First-principles data

* low-density a-InGaZnO4 (ρ = 5.24 g/cm³), O atom (bonded to 1 In, 1 Ga and 1 Zn; 3.71 Å from the defect) at an O vacancy holding one H (charge +1; as H on metal; the missing O was bonded to 1 In, 1 Ga and 1 Zn; nearest metals In at 2.1 Å, Zn at 2.4 Å, Ga at 3.3 Å, In at 3.5 Å and Zn at 3.7 Å): LAK on r2SCAN geometries (remark: such values missed their lab check; a learned potential made the glass; includes a lasting rearrangement of the glass) ¹⁷O quadrupolar coupling constant C_Q 5.20 MHz